First-principles data

InAu3Sn (Pmmn, orthorhombic); r2SCAN; enthalpy of formation: -0.1 eV/atom
TiTaO4 (P2/c, monoclinic); optB88-vdW; enthalpy of formation: -3.2 eV/atom